Simulation summary

[RPBE] HfZrTi2O8 (space group Pm): theoretical electronic band gap = 2.9 eV
[LDA (VWN)] aluminum antimonide, same cell size and shape as GaSb (remark: doubtful): me* = 0.07 m0 [lab value: unstrained AlSb (F-43m): electron mass = 0.3 m_e (optical)]